Simulation summary

HSE06 hybrid DFT predicts that ordered Na0.5Li0.5AuF4 (C2/m, monoclinic) (+3.6% (001) biaxial strain, out-of-plane dimension fixed) has an average nearest-neighbor distance of 1.956 Å, a distance from fluorine to the closest atom in its first coordination shell of 1.912 Å and a maximum first-shell F–neighbour separation r_max of 1.934 Å.
DFT-LDA predicts that Zr2Al (I4/mcm, tetragonal) (+4.5% [100] uniaxial strain) has a density of states within about 0.2 eV of the Fermi energy of 1.238 states/eV per atom.